We ran hybrid DFT (HSE06) on Ga3AlP2Sb2 in Cmm2 (+3% uniaxial strain along [001]) and found that its theoretical Eg (direct) is 0.882 eV, its ΔE vs. the undeformed cell is 5.703 meV/atom and its uniaxial stress σ (positive in tension) is 2.551 GPa.
When FrRbS4 in C2/m, no. 12 is calculated with DFT (PBEsol), the formation enthalpy is -0.61 eV atom⁻¹.
We ran DFT (PBEsol) on HfTiPd4Al2 in P-6m2 and found that its bulk modulus B is 166 GPa.
We ran DFT (LDA) on CaZnMg2O4 in Pmm2 and found that its ⟨ε∞⟩ is 3.972 and its mean long-wavelength refractive index is 1.993.
When LaPt2AgSi2 in P-3m1 is calculated with DFT (PBEsol), the wavenumber of the lowest-lying optical phonon at the Brillouin zone centre (negative if imaginary) is 73.96 cm-1.
We ran DFT (PBEsol) on YWN3 in Pm (+1.2% biaxial strain in the (001) plane) and found that its atomic volume is 15.1 Å³ per atom.
When TaMoIrPt in Pmmm is calculated with hybrid DFT (HSE06) (remark: doubtful: it includes the strain energy of another functional's geometry), the formation enthalpy is -0.62 eV atom⁻¹.
We ran B3LYP on SrO (strontia) in P4_2/mnm, no. 136 and found that its theoretical Eg (direct) is 4.043 eV. In the lab, SrO (phase not stated) shows a smallest direct gap of 5.79 eV (2 K, at X).